crystal, symmetry, case, functional, remark, result, observed
triclinic C24H56BiI9N4, P-1, "+3% strain along the [010] axis, no transverse cell relaxation", r²SCAN+SOC, -, direction-averaged hole mass m_h (harmonic mean) 4.038 m_e, -
NiPtO4, P-3m1, "-3% uniaxial strain along [0001], other dimensions held", rVV10, doubtful: the gap is so narrow that the bands may be inverted, direction-averaged hole mass m_h (harmonic mean) 2.118 m_e, -
orthorhombic GaAl4AsSb4, Imm2, under 2 GPa pressure, revTPSS, -, direction-averaged hole mass m_h (harmonic mean) 0.184 m_e, -
orthorhombic C6H18AlCl3N2, Pnma, [100] axis strained uniaxially by -1%, r²SCAN+D4, doubtful, direction-averaged hole mass m_h (harmonic mean) 3.092 m_e, -
HgP2, R3m, -, r²SCAN+rVV10, -, direction-averaged hole mass m_h (harmonic mean) 0.491 m_e, -
triclinic C12H12N2Te2, P-1, [001] axis strained uniaxially by -1.5%, r²SCAN+D3(BJ), doubtful, direction-averaged hole mass m_h (harmonic mean) 1.303 m_e, -
trigonal Ag2InGaO4, P-3m1, -, WC, -, direction-averaged hole mass m_h (harmonic mean) 1.277 m_e, -
PbTa2O6, P4/mmm, -, revTPSS, doubtful, direction-averaged hole mass m_h (harmonic mean) 1.052 m_e, -
trigonal NaAlSe2, P-3m1, -, DFT (PBEsol), -, direction-averaged hole mass m_h (harmonic mean) 0.524 m_e; arithmetic mean of the Voigt and Reuss shear moduli 31.02 GPa; isotropic Young's modulus in the Voigt–Reuss–Hill (VRH) scheme 77.38 GPa; elastic constant C11 112.0 GPa; elastic constant C12 36.82 GPa, -
tetragonal YNbO4, I41/a, +2% biaxial strain in the (001) plane, r²SCAN-L, doubtful, direction-averaged hole mass m_h (harmonic mean) 2.261 m_e, -
rhombohedral CsFeF6, R-3, -, WC, doubtful, direction-averaged hole mass m_h (harmonic mean) 7.871 m_e, -
BaSrTe2O8, P-3m1, -, LMBJ, doubtful, direction-averaged hole mass m_h (harmonic mean) 5.744 m_e, -
monoclinic GeSi13, Cm, [010] axis strained uniaxially by +0.8%, GFN1-xTB (tight binding), -, direction-averaged hole mass m_h (harmonic mean) 0.291 m_e, -
SiC, P3m1, +1% biaxial strain in the (11-20) plane, MGGAC, -, direction-averaged hole mass m_h (harmonic mean) 0.622 m_e, unstrained SiC (phase not stated): hole mass 1 m_e (mean value)
beta-BeO, -, +3% (100) biaxial strain, r2SCAN meta-GGA, -, "direction-averaged hole mass m_h (harmonic mean) 1.476 m_e; median energy of optical transitions 14.75 eV; ΔE vs. the undeformed cell 16.36 meV atom⁻¹; average in-plane normal stress (+ tensile, − compressive) 12.23 GPa", -
cubic Ag3TlHfS4, P-43m, -, WC, -, direction-averaged hole mass m_h (harmonic mean) 0.788 m_e, -
orthorhombic CO2, Pnma, -, r²SCAN+rVV10, -, direction-averaged hole mass m_h (harmonic mean) 3.528 m_e, -
orthorhombic In4AlP3Sb2, Imm2, under 8 GPa pressure, DFT (PBEsol), -, direction-averaged hole mass m_h (harmonic mean) 0.140 m_e, -
trigonal Cd2Mg6S5Te3, P3m1, +1% (0001) biaxial strain, DFT (PBEsol), -, "direction-averaged hole mass m_h (harmonic mean) 0.335 m_e; ΔE vs. the undeformed cell 1.227 meV atom⁻¹; average in-plane normal stress (+ tensile, − compressive) 0.786 GPa", -
MgZn3STe3, Amm2, -1% uniaxial strain along [100], r2SCAN meta-GGA, -, direction-averaged hole mass m_h (harmonic mean) 0.304 m_e; ΔE vs. the undeformed cell 0.583 meV atom⁻¹; uniaxial stress (tension positive) -0.633 GPa, -
monoclinic K2Al2S3Te, C2, -, N12-SX, doubtful, direction-averaged hole mass m_h (harmonic mean) 2.772 m_e, -
brookite (TiO2), -, [001]–[100] shear strain: +1.8%, GFN1-xTB (tight binding), -, direction-averaged hole mass m_h (harmonic mean) 3.026 m_e; ΔE vs. the undeformed cell 0.659 meV atom⁻¹; σ_shear 1.222 GPa, "unstrained TiO2 (anatase, I41/amd): hole mass 0.8 m_e"
C8H26Al2N4, P-1, -, r²SCAN+D3(BJ), -, direction-averaged hole mass m_h (harmonic mean) 2.933 m_e, -
rhombohedral RbOsF6, R-3m, -, r2SCAN meta-GGA, doubtful, direction-averaged hole mass m_h (harmonic mean) 6.358 m_e, -